cubic barium titanium oxide(110) slab (Pm-3m, #221), top layer half a plane of O, then BaTiO, from the bulk band edges
functional: r2SCAN meta-GGA
valence band maximum below the vacuum level: 6.20 eV

SrZr(BO3)2(10-14) slab (R-3, #148), top layer O, then O and SrZrB2O2, from the bulk band edges
functional: r2SCAN meta-GGA
valence band maximum below the vacuum level: 6.96 eV